Crystal  Space group  System  Theory  Largest principal value of the PBEsol BTE lattice thermal conductivity tensor at 300 K [W/m-K]  Average κ_L at 300 K without isotope scattering (PBEsol, phonon BTE) [W/m-K]  PBEsol-BTE ratio of four-phonon to total scattering for heat-transporting modes at T = 300 K [%]  Mean free path at which the normalised cumulative κ_ph reaches 0.5 at 300 K in PBEsol BTE calculations [nm]  Lattice thermal conductivity along the a axis at 300 K from the Boltzmann transport equation with the PBEsol functional [W/m-K]  κ_L along b at 300 K (BTE, PBEsol) [W/m-K]
Ga2Sn2S5  Pna21, no. 33  temperature: 300  PBEsol  1.19  1.05  11.5  29.9  0.86  1.06
Ag2CdGeS4  Pna21, no. 33  temperature: 300  PBEsol  0.77  0.69  23.0  36.6  0.60  0.70